r2SCAN+D3(BJ) run on Ga7AlTe3Se5 (P3m1, trigonal), Cl_Se defect (site 4 of 5), with 20% chlorine (remark: doubtful) finished: doped-site bond distance d_avg, averaged over the 3 nearest neighbours = 2.748 Å
rVV10 run on Nb3WSeTe7 (Cm, monoclinic), Sb_Se defect, 1 in every 4 substituted finished: doped-site bond distance d_avg, averaged over the 3 nearest neighbours = 2.810 Å
r2SCAN run on Cu2Sb2S5, Sn_Sb defect in a sheet, 1 in every 8 substituted finished: doped-site bond distance d_avg, averaged over the 3 nearest neighbours = 2.506 Å
r2SCAN+rVV10 run on beta-As2Te3 (R-3m), Pt substituting for Te (3-fold site), 1 in 21 finished: doped-site bond distance d_avg, averaged over the 3 nearest neighbours = 2.550 Å, ΔV_atom/V_atom = -1.975 %
r2SCAN+D3(BJ) run on 4Hb-TaSe2 (P63/mmc, hexagonal), Br_Se defect (site 2 of 2), 1 in every 32 substituted (remark: doubtful: the cells may differ in a second way, such as a distortion that only some of them made, so their differences needn't come from the stated change) finished: doped-site bond distance d_avg, averaged over the 3 nearest neighbours = 2.723 Å
r2SCAN run on rutile WO2 (P42/mnm), S substituting for O, 12.5% S finished: doped-site bond distance d_avg, averaged over the 3 nearest neighbours = 2.291 Å, ΔV_atom/V_atom = 8.518 %
r2SCAN run on CuIn2S2Se2 (C2, monoclinic), As_Se defect, 1 in every 10 substituted (remark: doubtful: a label or description may not fit the structure that was computed) finished: doped-site bond distance d_avg, averaged over the 3 nearest neighbours = 2.560 Å
r2SCAN run on BaSbAs (P3m1, trigonal), Al_As defect, 1 in every 9 substituted (remark: doubtful: the cells may differ in a second way, such as a distortion that only some of them made, so their differences needn't come from the stated change) finished: doped-site bond distance d_avg, averaged over the 3 nearest neighbours = 2.665 Å, ΔV_atom/V_atom = -0.052 %